## amorphous InGaZnO4, O atom (bonded to 2 In and 1 Ga; 2.86 Å from the defect) at an O vacancy holding two H (charge +2; as one H on metal and a hydroxyl; the missing O was bonded to 3 In and 1 Zn; nearest metals Zn at 1.7 Å, In at 2.2 Å, In at 2.3 Å, In at 2.5 Å and Zn at 3.0 Å)
LAK on r2SCAN geometries results
remark: such values missed their lab check; a learned potential made the glass
C_Q(¹⁷O): 5.35 MHz